First-principles data

Task: estimate the SevenNet-0 (machine-learned potential) result for NbTiSr₂S₆ [P4/mmm, no. 123] (remark: without LO-TO splitting).
Answer: highest zone-center phonon 368 cm⁻¹